DFT results

At the r2SCAN + Landauer transport level, substitutional Mn on Si sites at the (131) twin boundary in C54 TiSi2 (solute density 1.37 per nm², axis labels chosen so that a < b < c) (remark: this method missed its lab check on pure metals' clean boundaries; what a magnetic solute adds depends strongly on the functional; may not be converged) shows a ΔRA relative to the clean boundary of -0.090 fΩ m², a resistance-area product of 1.85 fΩ m², an average reflection probability R of 53.6 % and a Landauer–Büttiker conductance per unit area of 0.2894 ×10¹⁵ S/m².

At the r2SCAN + Landauer transport level, Ti solute at the Cu Σ5(310)[001] STGB (fcc) (substituted for Cu, areal solute concentration 1.24 atoms/nm²) (remark: this method missed its lab check on pure metals' clean boundaries; what a magnetic solute adds depends strongly on the functional; the functionals differ on the solute's moment; may not be converged) shows a ΔRA relative to the clean boundary of 0.146 fΩ m², a resistance-area product of 0.299 fΩ m², an average reflection probability R of 25.5 % and a Landauer–Büttiker conductance per unit area of 0.8532 ×10¹⁵ S/m².

According to r2SCAN + Landauer transport, P substituting for Ru at the Σ7 (321)[-111] symmetric tilt grain boundary in CsCl-type RuAl (1.0 solute atoms per nm²) (remark: this method missed its lab check on pure metals' clean boundaries; may not be converged) has a ΔRA relative to the clean boundary of 0.2 fΩ m², a resistance-area product of 1.32 fΩ m², an average reflection probability R of 64.4 % and a Landauer–Büttiker conductance per unit area of 0.4869 ×10¹⁵ S/m².

According to PBEsol + Landauer transport, the Al-decorated Σ9 (114)[1-10] symmetric tilt grain boundary in fcc Ir (substituted for Ir, areal solute concentration 0.8 atoms/nm²) (remark: the same calculation in r2SCAN missed its lab check on pure metals' clean boundaries; a lower structure may exist; may not be converged) has a ΔRA relative to the clean boundary of 0.026 fΩ m², a resistance-area product of 0.569 fΩ m², an average reflection probability R of 54.0 % and a Landauer–Büttiker conductance per unit area of 0.9488 ×10¹⁵ S/m².

According to r2SCAN + Landauer transport, Mg at the Σ3 (112)[1-10] symmetric tilt grain boundary in fcc Rh (substituting for Rh, 1.41 solute atoms per nm²) (remark: this method missed its lab check on pure metals' clean boundaries; may not be converged) has a ΔRA relative to the clean boundary of 0.038 fΩ m², a resistance-area product of 0.405 fΩ m², an average reflection probability R of 48.4 % and a Landauer–Büttiker conductance per unit area of 1.193 ×10¹⁵ S/m².

At the r2SCAN + Landauer transport level, Ni solute at the (11-21)[1-100] STGB in hcp Ru (substituted for Ru, areal solute concentration 4.77 atoms/nm²) (remark: this method missed its lab check on pure metals' clean boundaries; may not be converged) shows a ΔRA relative to the clean boundary of 0.042 fΩ m², a resistance-area product of 0.438 fΩ m², an average reflection probability R of 40.7 % and a Landauer–Büttiker conductance per unit area of 0.9308 ×10¹⁵ S/m².

According to PBEsol + Landauer transport, C at the Σ11 (332)[1-10] symmetric tilt grain boundary in bcc W (interstitial, 1.06 solute atoms per nm²) (remark: the same calculation in r2SCAN missed its lab check on pure metals' clean boundaries; the functionals differ widely on the added resistance; may not be converged) has a ΔRA relative to the clean boundary of -0.030 fΩ m², a resistance-area product of 1.51 fΩ m², an average reflection probability R of 58.3 % and a Landauer–Büttiker conductance per unit area of 0.3856 ×10¹⁵ S/m².

According to PBEsol + Landauer transport, interstitial O at the Σ3 (112)[1-10] symmetric tilt grain boundary in L12 Al3Sc (1.22 solute atoms/nm²) (remark: the same calculation in r2SCAN missed its lab check on pure metals' clean boundaries; may not be converged) has a ΔRA relative to the clean boundary of 0.020 fΩ m², a resistance-area product of 1.76 fΩ m², an average reflection probability R of 49.8 % and a Landauer–Büttiker conductance per unit area of 0.2833 ×10¹⁵ S/m².

At the r2SCAN + Landauer transport level, substitutional Co on the Al site at the Σ7(321)[-111] symmetric tilt grain boundary in CsCl-type NiAl (1.09 solute atoms/nm²) (remark: this method missed its lab check on pure metals' clean boundaries; what a magnetic solute adds depends strongly on the functional; may not be converged) shows a ΔRA relative to the clean boundary of 0.022 fΩ m², a resistance-area product of 0.761 fΩ m², an average reflection probability R of 44.3 % and a Landauer–Büttiker conductance per unit area of 0.5816 ×10¹⁵ S/m².

At the PBEsol + Landauer transport level, Co-for-Si substitution at the (101) twin boundary of MnP-structure NiSi (0.99 solute atoms/nm²) (remark: the same calculation in r2SCAN missed its lab check on pure metals' clean boundaries; a lower structure may exist; what a magnetic solute adds depends strongly on the functional; may not be converged) shows a ΔRA relative to the clean boundary of 0.67 fΩ m², a resistance-area product of 2.28 fΩ m², an average reflection probability R of 59.0 % and a Landauer–Büttiker conductance per unit area of 0.2589 ×10¹⁵ S/m².

According to r2SCAN + Landauer transport, zinc at the symmetric [-111] tilt boundary Σ7 (321) of bcc molybdenum (substituted for Mo, areal solute concentration 2.69 atoms/nm²) (remark: this method missed its lab check on pure metals' clean boundaries; may not be converged) has a ΔRA relative to the clean boundary of 0.266 fΩ m², a resistance-area product of 1.03 fΩ m², an average reflection probability R of 55.1 % and a Landauer–Büttiker conductance per unit area of 0.5339 ×10¹⁵ S/m².